DFT results

L1₂-ordered Pt3Ag, Pt-site Sc, 1/24 substitution by DFT-PBEsol -> electronic DOS in a window of about ±0.4 eV centered on the Fermi energy 0.828 states/eV per atom
Ba2TbSbO6 (space group Fm-3m) by PBEsol+SOC -> highest spin magnetic moment among all atomic sites 5.724 μB, largest orbital moment magnitude on any atom 1.168 μB